a tunnelling model on HSE06+SOC predicts that Ga for Si in plane 1 (site 3, with 1 Ti and 3 Si as neighbours) at a contact of amorphous Ti0.33Si0.67 on Si, sample 4 has a log₁₀(ρ_c in Ω·cm²) of -8.93. a tunnelling model on HSE06+SOC predicts that the In-for-Si substitution in layer 1 of a-Ti0.50Si0.50/Si interface sample 11 (site 1, NN: 3 Ti + 3 Si) has a log₁₀(ρ_c in Ω·cm²) of -8.54. a tunnelling model on r2SCAN (our DFT code, on VASP's structure) gives the Ga impurity occupying the Si site with 2 Ge and 2 Si neighbours on the film side of the interface between Si0.5Ge0.5 and amorphous Ti0.50(Si,Ge)0.50 (site 1, sample 11) a log₁₀(ρ_c in Ω·cm²) of -9.25. a tunnelling model on HSE06+SOC predicts that S for Si in plane 2 (site 1, with 1 Ti and 4 Si as neighbours) at a contact of amorphous Ti0.50Si0.50 on Si, sample 11 has a log₁₀(ρ_c in Ω·cm²) of -9.16.